Simulation summary

monoclinic Pb₆SnSe₄Te₃ (Cm), neutral tellurium-on-selenium antisite defect (site 2 of 4), 42-site supercell, all Δμ = 0 relative to the elemental phases; PET-OMAD-S (machine-learned potential); defect formation energy: 0.35 eV
monoclinic Ca₂Y₃S₆ (C2/m), neutral xenon interstitial, 33-site supercell, all Δμ = 0 relative to the elemental phases; DFT-PBEsol; defect formation energy: 3.65 eV
orthorhombic Ca₅Si₂Bi (Fmmm), neutral vacancy on the calcium sublattice (9-fold site), 32-site supercell, all Δμ = 0 relative to the elemental phases; DFT (LDA) (remark: doubtful: it includes the strain energy of another functional's geometry); defect formation energy: 1.98 eV
monoclinic VSbO₅ (C2/c), neutral copper interstitial, 28-site supercell, all Δμ = 0 relative to the elemental phases; DFT-PBEsol; defect formation energy: 0.47 eV